r²SCAN shifted to the HSE06 gap gives K2La2IrO7 (R-3c, No. 167) a long-wavelength refractive index of 2.21, an ion-clamped dielectric constant of 4.87, an optical constant n at 589 nm of 2.48, a long-wavelength Δn of 0.100, a birefringence value (Δn) at λ = 589 nm of 0.268 and a direct absorption edge (α = 1 μm⁻¹) of 2.29 eV.

DFT (r2SCAN) predicts that ThRuAl (Pnma) has a mean atomic volume of 20.1 Å³ per atom.